ωB97M-V/SMD//B3LYP-D4 with no outer waters run on aqueous [Fe(C2H8N2)2(H2O)2]²⁺, octahedral, quintet, ligand bound by 4 amine N; ligand, in any protonation state: ethylenediamine finished: min. WBO(Fe–N_amine) = 0.18, maximum Fe–N_amine Wiberg bond order to the ligand = 0.20, smallest WBI between Fe and a coordinated water molecule = 0.13, maximum Fe–OH₂ Wiberg bond index = 0.14